Computed values

Task: estimate the r2SCAN result for the (100) surface of silver sulfide (Ag2S) (P4_32_12, No. 96) (8.9 Å thick film).
Answer: surface formation energy 0.34 J/m²

Q: What does PBEsol give for the (110) surface of Nb (Im-3m) (9.3 Å film) (remark: doubtful: it includes the strain energy of another functional's geometry)?
A: The surface formation energy is 2.41 J/m².
When Nb (Im-3m) is measured, the mean surface energy is 2.1 J/m² (high temperature, printed temperature unit doubtful).

Task: estimate the optB88-vdW result for the (0001) surface of intermetallic ReRu3 (P6_3/mmc, No. 194) (8.6 Å thick film) (remark: doubtful: it includes the strain energy of another functional's geometry).
Answer: surface formation energy 2.97 J/m²

Task: estimate the PBEsol result for the (0001) surface of alpha-Ga2O3 (4.5 Å thick film).
Answer: surface formation energy 1.19 J/m²

Task: estimate the PBE+D3(BJ) result for the (10-10) surface of wurtzite GaAs (P6_3mc, No. 186) (10.4 Å thick film) (remark: doubtful: it includes the strain energy of another functional's geometry).
Answer: surface formation energy 0.72 J/m²
Measurements on GaAs (zinc-blende, F-43m) find a surface energy of 0.86 J/m² ((110) face).

Task: estimate the PBEsol result for the (001) surface of beta-MoB (Cmcm, No. 63) (7.7 Å thick film).
Answer: surface formation energy 3.85 J/m²

Q: What does PBE give for the (100) surface of intermetallic Y3Al2 (P4_2/mnm, No. 136) (4.1 Å thick film)?
A: The surface formation energy is 1.22 J/m².

Task: estimate the PBE result for the (100) surface of FeNiB2 (Pmn21) (6.1 Å film) (remark: doubtful: it includes the strain energy of another functional's geometry).
Answer: surface formation energy 2.99 J/m²

Task: estimate the PET-OMAD-S (machine-learned potential) result for the (010) surface of In4P2AsSb (Cm, No. 8) (6.6 Å thick film).
Answer: surface formation energy 0.57 J/m²

Task: estimate the PBE result for the (11-20) surface of ilmenite-type TaLiO3 (10.5 Å thick film).
Answer: surface formation energy 0.91 J/m²

Q: What does MEAM (force field) give for the (010) surface of intermetallic PdNi3 (P2_1/m, No. 11) (3.6 Å thick film)?
A: The surface formation energy is 1.85 J/m².

Task: estimate the r2SCAN+D3(BJ) result for the (100) surface of tetragonal Al3Zr (6.0 Å thick film).
Answer: surface formation energy 2.08 J/m²

Task: estimate the rev-vdW-DF2 result for the (11-20) surface of CdZnTe2 (P3m1) (8.8 Å film).
Answer: surface formation energy 0.27 J/m²

Task: estimate the r2SCAN result for the (11-20) surface of L11 PdPt (7.0 Å thick film) (remark: doubtful: it includes the strain energy of another functional's geometry).
Answer: surface formation energy 1.92 J/m²

Q: What does BLYP give for the (110) surface of iron cobalt nickel boride (FeCo2NiB2) (Fmm2, No. 42) (3.6 Å thick film) (remark: doubtful: it includes the strain energy of another functional's geometry)?
A: The surface formation energy is 1.72 J/m².

Task: estimate the MACE-MPA-0 (machine-learned potential) result for the (110) surface of ordered Ge0.5Si0.5O2 (C222_1, No. 20) (5.1 Å thick film).
Answer: surface formation energy 0.55 J/m²

Q: What does PET-OMAD-S (machine-learned potential) give for the (11-20) surface of GaInPSb (R3m, No. 160) (6.4 Å thick film)?
A: The surface formation energy is 0.42 J/m².

Q: What does r2SCAN give for the (110) surface of calcium oxide (CaO) (13.7 Å thick film) (remark: doubtful: it includes the strain energy of another functional's geometry)?
A: The surface formation energy is 1.69 J/m².
In the lab, CaO (Fm-3m) shows a mean surface energy of 1.31 J/m² (296 K, total surface energy, heat of solution).

Q: What does SevenNet-0 (machine-learned potential) give for the (001) surface of MoGeSi (Cmcm, No. 63) (11.6 Å thick film)?
A: The surface formation energy is 0.90 J/m².

Q: What does PBE give for the (11-20) surface of AlIn2Sb2As (P3m1, No. 156) (8.9 Å thick film) (remark: doubtful: it includes the strain energy of another functional's geometry)?
A: The surface formation energy is 0.43 J/m².

Q: What does r2SCAN give for the (010) surface of marcasite-type FeSe2 (Pnnm, No. 58) (8.7 Å thick film) (remark: doubtful)?
A: The surface formation energy is 1.12 J/m².

Task: estimate the PBEsol result for the (10-10) surface of calcium mercury antimonide (CaHgSb) (P-62m, No. 189) (20.7 Å thick film).
Answer: surface formation energy 0.36 J/m²

Q: What does PBE give for the (100) surface of Si3CGe2 (Imm2, No. 44) (3.6 Å thick film) (remark: doubtful: it includes the strain energy of another functional's geometry)?
A: The surface formation energy is 0.82 J/m².

Q: What does PBEsol give for the (11-20) surface of NiAs-type NiBi (P63/mmc) (8.2 Å film)?
A: The surface formation energy is 0.93 J/m².